First-principles data

Q: What does rev-vdW-DF2 give for Rh(C2H4)Cp adsorbed on Rh(100) (remark: a bond is so stretched that an adsorbate may be little more than its pieces; a pose with a barely broken bond is lower; some starts fell apart, so it may be short-lived)?
A: The minimum Rh(ads)-Rh(surf) bond distance is 2.54 Å, the closest C(ads)–Rh(surf) contact is 2.10 Å, the adsorbate Rh–C bond length is 2.34 Å, the maximum C-C bond length within the adsorbate is 1.49 Å, the adsorbate Rh–H bond length is 1.87 Å and the adsorbate C–H bond length is 1.17 Å.